First-principles data

Crystal, Symmetry, System, Functional, Remark, Result
Si, -, "B(Si)–Ga(Si) center, charge -1, spin 1/2, about C3v symmetry, nucleus: Si with 3 Si at 2.34 to 2.37 Å and 1 Ga at 2.43 Å, 3.96 Å from the atom with the most spin, mean of 3 alike", DFT-HSE06, probably depends on the cell's size, net spin within the atom's Voronoi cell 0.020 electrons; l = 1 component of the spin population in the atom's PAW sphere 0.008 electrons; d-orbital spin population in the atom's PAW sphere 0.001 electrons
4H-SiC, -, "Ge(Si)–Hᵢ center, 4H polytype, charge 0, spin 1/2, on the quasi-cubic site of Si, about Cs symmetry, nucleus: Si with 4 C at 1.87 to 1.89 Å, 3.97 Å from the atom with the most spin, mean of 2 alike", PBEsol on HSE06 geometries, this charge is never the stable one, net spin within the atom's Voronoi cell 0.016 electrons
baddeleyite-type HfO₂, -, "Bᵢ center, charge -2, spin 1/2, about C1 symmetry, nucleus: Hf with 7 O at 2.02 to 2.40 Å and 1 B at 2.66 Å, 2.66 Å from the atom with the most spin", PBEsol on HSE06 geometries, this charge is never the stable one, net spin within the atom's Voronoi cell 0.031 electrons
alpha-quartz SiO₂, -, "P(Si)–Oᵢ center, charge 0, spin 1/2, about C2 symmetry, nucleus: Si with 4 O at 1.61 to 1.62 Å, 3.2 Å from the atom with the most spin, mean of 2 alike", DD-PBE0 on HSE06 geometries, -, net spin within the atom's Voronoi cell -0.001 electrons
beta-Si3N4, P63/m, "vacancy of N next to interstitial H, charge -1, spin 1/2, on the N site with 3 Si at a mean 1.74 Å, about C1 symmetry, nucleus: Si with 4 N at 1.71 to 1.74 Å, 5.48 Å from the atom with the most spin", PBEsol on HSE06 geometries, this charge is never the stable one, net spin within the atom's Voronoi cell 0.012 electrons